Computed values

compound  space group  case  functional  remark  conduction-band effective mass [m₀]
Al5ScN6  P3m1, trigonal  -  DFT (PBEsol)  -  0.97
C5Si  P3m1, trigonal  -0.75% biaxial strain in the (0001) plane  DFT (PBE)  -  0.42
ZrTiO4  Cmmm, orthorhombic  on the lattice of HfZrO4  r2SCAN meta-GGA  doubtful  1.06
B2NP  Amm2, orthorhombic  -  r²SCAN+D3(BJ)  -  0.47
KAsO2  R-3m, rhombohedral  -  PW91  -  0.35
SnHfPb2O6  Pmm2, orthorhombic  -  RPBE  -  0.35
Al4ZnMgO8  F-43m, cubic  -  DFT-LDA  -  0.37
ZnCdSi2O6  Cm  +1.5% biaxial strain in the (010) plane, other dimensions held  PBE+D3  -  0.29